Computed values

phonons alone in r2SCAN, at 300 K run on AlB2-type Al2Th finished: electronic mean free path ℓ at T = 300 K calculated with r²SCAN = 32.6 nm